SiOCH model surface of methylated a-SiO$_{2}$ (2.8 Si-CH$_{3}$/nm², 1.4 OH/nm²), reaction Hhfac → hfac* + H* (by O-H scission, opening one of the surface's Si-O bonds; Hhfac = hexafluoroacetylacetone (enol)), 1.45 nm² supercell by r²SCAN+rVV10 (remark: not checked against measurements; one patch of a glass that a learned potential made; the slab may have a lower form) => final-state energy with products adsorbed, relative to reactants at infinite separation 0.15 eV
the reaction RuOF4* + AlH2* → RuOF3* + AlH2F* on Ru(0001) by optB88-vdW//rev-vdW-DF2 (remark: this method puts whole depositions too far uphill) => reaction energy at infinite separation of the adsorbed species -2.23 eV
CH$_{3}$N(a) → CH$_{2}$N(a) + H(a) on the Cu(111) facet by rev-vdW-DF2 (remark: not checked against measurements) => reaction energy at infinite separation of the adsorbed species 0.33 eV
decomposition of adsorbed Al(C$_{2}$H$_{5}$)$_{2}$Cl to adsorbed Al(C$_{2}$H$_{5}$)Cl and adsorbed C$_{2}$H$_{5}$ on Al-terminated θ-CuAl$_{2}$(001) by RPBE//rev-vdW-DF2 (remark: this method puts whole depositions too far uphill) => reaction energy at infinite separation of the adsorbed species -0.28 eV
NH$_{2}$(a) → NH(a) + H(a) on the Mo(321) facet by r²SCAN+rVV10//rev-vdW-DF2 (remark: not checked against measurements) => reaction energy at infinite separation of the adsorbed species -0.48 eV
W(110) with 3.5 F per nm² on its terrace, etch step *WF2 + *F → WF3(g) (the W is an adatom, and takes F from the terrace), 1.13 nm² cell by RPBE//r²SCAN+rVV10 (remark: not checked against measurements) => ΔE to the adsorbed final state, prior to desorption 0.87 eV, reaction energy to the adsorbed product in its lowest form found -0.10 eV
B–Cl bond cleavage in adsorbed BCl on Co(0001), leaving B* and Cl* by r²SCAN+rVV10//rev-vdW-DF2 (remark: not checked against measurements) => reaction energy at infinite separation of the adsorbed species 0.17 eV
TiN(100) (clean surface), reaction HfCl4 → HfCl3* + Cl* at a full inhibitor layer of butanethiol (bound by BuSH → C4H9S* + ½ H2; 5.6 per nm²), 1.78 nm² supercell by optB88-vdW//r²SCAN+rVV10 (remark: not checked against measurements; other bonds change too; the inhibitors move aside, over an unknown barrier; the reference layer relaxed to a lower form) => final-state energy with products adsorbed, relative to reactants at infinite separation 0.70 eV